DFT results

| Compound | Space group | Functional | Result |
|---|---|---|---|
| YScO2S | P21/m | r2SCAN | electron occupation of the 4d subshell per yttrium atom 1.4; VBM-referenced center of mass of the occupied Y 4d partial DOS -2.99 eV; electron occupation of the 3d subshell per scandium atom 1.3; VBM-referenced center of mass of the occupied Sc 3d partial DOS -3.10 eV; electron occupation of the 2p subshell per oxygen atom 4.9; VBM-referenced center of mass of the occupied O 2p partial DOS -3.00 eV |
| MnMgCaF6 | P-31c | r2SCAN+U | electron occupation of the 3d subshell per manganese atom 5.1; VBM-referenced center of mass of the occupied Mn 3d partial DOS -1.36 eV; electron occupation of the 2p subshell per fluorine atom 5.8; VBM-referenced center of mass of the occupied F 2p partial DOS -3.71 eV |
| PuCu2Ra2Se5 | C2/m | r2SCAN+rVV10 | electron occupation of the 3d subshell per copper atom 9.7; VBM-referenced center of mass of the occupied Cu 3d partial DOS -2.05 eV; electron occupation of the 6d subshell per plutonium atom 2.4; electron occupation of the 5f subshell per plutonium atom 5.2; VBM-referenced center of mass of the occupied Pu 5f partial DOS -1.49 eV; electron occupation of the 4p subshell per selenium atom 4.9 |
| CoMn3Ti4 | Pmmm | r2SCAN | electron occupation of the 3d subshell per titanium atom 3.0; E_F-referenced center of mass of the occupied Ti 3d partial DOS -1.88 eV; electron occupation of the 3d subshell per manganese atom 5.9; E_F-referenced center of mass of the occupied Mn 3d partial DOS -1.93 eV; electron occupation of the 3d subshell per cobalt atom 7.8; E_F-referenced center of mass of the occupied Co 3d partial DOS -2.49 eV |
| LiYbBi | Pnma | r2SCAN+rVV10 | electron occupation of the 5d subshell per ytterbium atom 1.6; electron occupation of the 4f subshell per ytterbium atom 13.9; E_F-referenced center of mass of the occupied Yb 4f partial DOS -0.26 eV; electron occupation of the 6s subshell per bismuth atom 1.5; E_F-referenced center of mass of the occupied Bi 6s partial DOS -11.46 eV; electron occupation of the 6p subshell per bismuth atom 4.1 |
| Ag2HP3O9 | P-1 | r2SCAN | electron occupation of the 2p subshell per oxygen atom 4.9; VBM-referenced center of mass of the occupied O 2p partial DOS -4.34 eV |
| Rb2CmF6 | P-62m | r2SCAN | electron occupation of the 4p subshell per rubidium atom 6.0; VBM-referenced center of mass of the occupied Rb 4p partial DOS -6.98 eV; number of electrons in occupied 6d states per curium atom 1.1; centre of the filled Cm 6d band with respect to the valence band maximum -2.63 eV; number of electrons in occupied 5f states per curium atom 6.6; centre of the filled Cm 5f band with respect to the valence band maximum -1.35 eV |
| C12H12FeO6 | P21/c | r2SCAN+rVV10 | electron occupation of the 3d subshell per iron atom 6.1; VBM-referenced center of mass of the occupied Fe 3d partial DOS -3.65 eV; electron occupation of the 1s subshell per hydrogen atom 0.5; VBM-referenced center of mass of the occupied H 1s partial DOS -7.89 eV; electron occupation of the 2p subshell per carbon atom 2.5; VBM-referenced center of mass of the occupied C 2p partial DOS -6.46 eV |
| GaPd7Ca2P3 | I-4m2 | r2SCAN | electron occupation of the 4d subshell per palladium atom 9.3; E_F-referenced center of mass of the occupied Pd 4d partial DOS -3.46 eV; electron occupation of the 4s subshell per gallium atom 1.3; E_F-referenced center of mass of the occupied Ga 4s partial DOS -6.67 eV; electron occupation of the 4p subshell per gallium atom 2.0; E_F-referenced center of mass of the occupied Ga 4p partial DOS -4.00 eV |
| W3Ge | Pm-3n | r2SCAN | electron occupation of the 5d subshell per tungsten atom 5.1; E_F-referenced center of mass of the occupied W 5d partial DOS -3.49 eV; electron occupation of the 4s subshell per germanium atom 1.2; E_F-referenced center of mass of the occupied Ge 4s partial DOS -10.95 eV; electron occupation of the 4p subshell per germanium atom 3.0; E_F-referenced center of mass of the occupied Ge 4p partial DOS -5.25 eV |
| SnErLi | P63mc | r2SCAN | electron occupation of the 5d subshell per erbium atom 2.0; E_F-referenced center of mass of the occupied Er 5d partial DOS -1.92 eV; electron occupation of the 5s subshell per tin atom 1.4; E_F-referenced center of mass of the occupied Sn 5s partial DOS -7.35 eV; electron occupation of the 5p subshell per tin atom 3.5; E_F-referenced center of mass of the occupied Sn 5p partial DOS -1.90 eV |
| InBiS2 | C2/m | r2SCAN+rVV10 | electron occupation of the 5p subshell per indium atom 1.6; electron occupation of the 3p subshell per sulfur atom 4.7; E_F-referenced center of mass of the occupied S 3p partial DOS -3.40 eV |